Computed values

Formula & System & Method & Remark & Mean reaction energy per molecule [eV] & Reaction energy of putting back the most weakly held molecule [eV] \\
\hline
bare (110) face of molybdenum & full inhibitor layer of pyridine (bound by pyridine → C5H4N* + ½ H2), 1.54 nm² supercell, coverage of 4.6 molecules/nm² & RPBE//r²SCAN+rVV10 & r2SCAN+rVV10 missed its lab check on layers' densities and losses & -0.28 & 1.17 \\